First-principles data

According to PBE0-D3(BJ)//ωB97X-D3(BJ), the gas-phase dissociative electron attachment e⁻ + Si(NMe2)2 → Si(NMe2) + NMe2⁻ (remark: not checked against measurements) has a 0 K thermochemical threshold energy of 2.98 eV.
According to ωB97M-V//ωB97X-D3(BJ), the gas-phase DEA channel Ta(OH)$_4$ + e⁻ → Ta(OH)$_3$ + OH⁻ (remark: not checked against measurements) has a 0 K thermochemical threshold energy of 2.66 eV.
At the ωB97M-V//ωB97X-D3(BJ) level, the gas-phase dissociative ionization e⁻ + Ni(MeCp)(allyl) → Ni(allyl)⁺ + MeCp + 2 e⁻ (remark: not checked against measurements) shows a 0 K thermochemical threshold energy of 10.42 eV.
According to CCSD(T)//ωB97X-D3(BJ), the gas-phase ion-pair formation e⁻ + SnMeBr2 → SnBr2⁻ + CH3⁺ + e⁻ (remark: not checked against measurements) has a 0 K thermochemical threshold energy of 9.06 eV.
According to r2SCAN-D4//ωB97X-D3(BJ), the gas-phase dissociative electron attachment e⁻ + C6H5F → C6H4F⁻ (SMILES Fc1[c]cccc1) + H (parent molecule: fluorobenzene) (remark: not checked against measurements) has a 0 K thermochemical threshold energy of 3.16 eV.
According to CCSD(T)//ωB97X-D3(BJ), the polar dissociation of an isolated In(OH)$_2$ molecule to In(OH)⁺ and OH⁻ by electron impact (remark: not checked against measurements) has a 0 K thermochemical threshold energy of 9.09 eV.
According to r2SCAN-D4//ωB97X-D3(BJ), the polar dissociation of an isolated GeH(GeH$_3$) molecule to GeH⁺ and GeH$_3$⁻ by electron impact (remark: not checked against measurements) has a 0 K thermochemical threshold energy of 8.69 eV.
At the ωB97M-V//ωB97X-D3(BJ) level, the gas-phase ion-pair formation e⁻ + SnCl2(NHMe2) → SnCl(NHMe2)⁺ + Cl⁻ + e⁻ (remark: not checked against measurements) shows a 0 K thermochemical threshold energy of 6.59 eV.
According to CCSD(T)//ωB97X-D3(BJ), the LaCl⁺ + O + 2e⁻ channel in electron ionization of gaseous LaOCl (remark: not checked against measurements) has a 0 K thermochemical threshold energy of 13.45 eV.
At the ωB97M-V//ωB97X-D3(BJ) level, the gas-phase ion-pair formation e⁻ + SiCl3(dmae) → SiCl2(dmae)⁺ + Cl⁻ + e⁻ (dmae: 2-dimethylaminoethoxo) (remark: not checked against measurements) shows a 0 K thermochemical threshold energy of 5.73 eV.
According to CCSD(T)//ωB97X-D3(BJ), the gas-phase dissociative ionization e⁻ + SiCl2(NCO) → SiCl(NCO) + Cl⁺ + 2 e⁻ (remark: not checked against measurements) has a 0 K thermochemical threshold energy of 15.72 eV.
At the CCSD(T)//ωB97X-D3(BJ) level, the gas-phase dissociative electron attachment e⁻ + SiEtF2 → SiEtF + F⁻ (remark: not checked against measurements) shows a 0 K thermochemical threshold energy of 1.85 eV.
According to PBE0-D3(BJ)//ωB97X-D3(BJ), the gas-phase dissociative electron attachment e⁻ + PCl2(SH) → PCl(SH)⁻ + Cl (remark: not checked against measurements) has a 0 K thermochemical threshold energy of 1.56 eV.
According to PBE0-D3(BJ)//ωB97X-D3(BJ), the electron-attachment-induced cleavage of vapor-phase MgH(NH$_2$) into neutral Mg(NH$_2$) and the atomic hydrogen anion (remark: not checked against measurements) has a 0 K thermochemical threshold energy of 2.22 eV.
At the B2GP-PLYP-D3(BJ)//ωB97X-D3(BJ) level, the SiH(AsH$_3$)⁺ + H + 2e⁻ channel in electron ionization of gaseous SiH$_2$(AsH$_3$) (remark: not checked against measurements) shows a 0 K thermochemical threshold energy of 9.93 eV.
According to PBE0-D3(BJ)//ωB97X-D3(BJ), the gas-phase dissociative ionization e⁻ + Ir(C5Me5)(C2H4) → Ir(C2H4) + C5Me5⁺ + 2 e⁻ (remark: not checked against measurements) has a 0 K thermochemical threshold energy of 10.74 eV.